First-principles data

clean Si(001)-(2×1), reaction GeH3SiH3(g) → GeH3* + SiH3* (dissociative adsorption; the two halves go to opposite ends of two neighbouring dimers) at whichever two nearby dimer atoms give the lowest path (bare Si and bare Si), 2.36 nm² simulation cell; r²SCAN+rVV10 (remark: other bonds change too); Ge-Si distance at the transition state (a bond that the reaction forms): 4.56 Å; Si-Si distance at the transition state (a bond that the reaction forms): 2.54 Å; Ge-Si distance at the transition state (a bond that the reaction breaks): 2.51 Å; lower bound on the transition state's imaginary frequency: 222 cm-1